When Si3Ge (P-4m2) with a substitutional B concentration of 7.5×10²⁰/cm³ (2.08% of Si lattice sites) (ordered alloy, periodic array of neutral dopants, site beside 4 Si, at the undoped r2SCAN lattice, site symmetry -42m, no spin-orbit coupling) is calculated with LAK on r²SCAN geometries (remark: not checked against measurements; another form is close in energy, and other methods may prefer it), the zone-folding-corrected Fermi velocity ratio vF(doped)/vF(undoped band) is 0.99, the unfolded-band spectral weight at kF is 99 %, the B character of the band at the Fermi surface is 2.0 % and the projected weight of the undoped band on the atom to be replaced, at the Fermi surface is 1.3 %.